Computed values

Q: What does r2SCAN's bands fitted to HSE06's (with spin-orbit coupling) give for cubic CsGaGe28P4 in F-43m, #216 (temperature: 300, bands: hse06, carriers: electrons, doping: 19)?
A: The Eg used (HSE06+SOC) is 0.95 eV.

Q: What does r2SCAN's bands fitted to HSE06's (with spin-orbit coupling) give for monoclinic AgAuSb2Te2 in Cc, #9 (temperature: 300, bands: hse06, carriers: holes, doping: 19)?
A: The Eg used (HSE06+SOC) is 0.58 eV.

Task: estimate the r2SCAN's bands fitted to HSE06's (with spin-orbit coupling) result for orthorhombic Ba2CdAsP in Cmc21, #36.
Answer: Eg used (HSE06+SOC) 1.13 eV

Task: estimate the r2SCAN's bands fitted to HSE06's (with spin-orbit coupling) result for Sn5TeS4 in Cc (temperature: 600, bands: hse06, carriers: holes, doping: 19).
Answer: Eg used (HSE06+SOC) 1.34 eV

Task: estimate the r2SCAN's bands fitted to HSE06's (with spin-orbit coupling) result for rhombohedral ordered GeTe0.5Se0.5 in R3m, #160 (temperature: 900, bands: hse06, carriers: electrons, doping: 19).
Answer: Eg used (HSE06+SOC) 0.62 eV

Q: What does r2SCAN's bands fitted to HSE06's (with spin-orbit coupling) give for zinc monoxide?
A: The Eg used (HSE06+SOC) is 2.52 eV.

Task: estimate the r2SCAN's bands fitted to HSE06's (with spin-orbit coupling) result for monoclinic Te7S2 in C2, #5 (temperature: 300, bands: hse06, carriers: electrons, doping: 19).
Answer: Eg used (HSE06+SOC) 0.95 eV

Q: What does r2SCAN's bands fitted to HSE06's (with spin-orbit coupling) give for tetragonal CuZnAuSiTe4 in I-4, #82 (temperature: 600, bands: hse06, carriers: electrons, doping: 19)?
A: The Eg used (HSE06+SOC) is 1.10 eV.

Q: What does r2SCAN's bands fitted to HSE06's (with spin-orbit coupling) give for hexagonal Ba2YMgSb3 in P63/mmc, #194 (temperature: 600, bands: hse06, carriers: electrons, doping: 19)?
A: The Eg used (HSE06+SOC) is 0.29 eV.

Q: What does r2SCAN's bands fitted to HSE06's (with spin-orbit coupling) give for cubic ordered Ba2AuAs0.25P0.75 in Pm-3m, #221 (temperature: 600, bands: hse06, carriers: holes, doping: 19)?
A: The Eg used (HSE06+SOC) is 0.89 eV.

Q: What does r2SCAN's bands fitted to HSE06's (with spin-orbit coupling) give for rhombohedral ordered In0.5Ga0.5Te in R3m, #160 (temperature: 600, bands: hse06, carriers: electrons, doping: 19)?
A: The Eg used (HSE06+SOC) is 0.47 eV.

Q: What does r2SCAN's bands fitted to HSE06's (with spin-orbit coupling) give for monoclinic Tl3Sc3Te2Se4 in C2/m, #12 (temperature: 900, bands: hse06, carriers: electrons, doping: 19)?
A: The Eg used (HSE06+SOC) is 0.85 eV.